{"compound": "Hg₄N₂ICl", "space_group": "P6₃/mmc", "method": "hybrid DFT (HSE06)", "formation energy [eV per atom]": 0.16}
{"compound": "ordered Sn₀.₅Si₀.₁₂₅Ge₀.₃₇₅", "space_group": "P3m1", "method": "AM05", "remark": "doubtful: it includes the strain energy of another functional's geometry", "formation energy [eV per atom]": 0.06}